First-principles data

Calculations on an O vacancy with Mg in place of Hf beside it near the interface of monoclinic HfO2(001) on amorphous SiO2 (0.2 Å inside the m-HfO₂ layer, measured from interface 1) with DFT (r2SCAN) (remark: one site in one model; a metastable level in HSE06; a nearby site is lower; a lower state of another sort isn't counted; the same calculation in HSE06 missed its lab check) yield a trap energy above the monoclinic HfO₂ valence band, +1/0 transition of 0.15 eV and a trap energy above the monoclinic HfO₂ valence band, 0/-1 transition of 3.29 eV.